Calculated properties

tetragonal FePt₄Pd₄ (I4/mmm, #139) by PET-OMat-S (machine-learned potential) => C44 81.93 GPa, ν (Hill average) 0.325, polycrystalline longitudinal elastic wave velocity vl 3.919 km s⁻¹, polycrystalline transverse sound velocity 1.994 km s⁻¹, ΘD (elastic) 269.0 K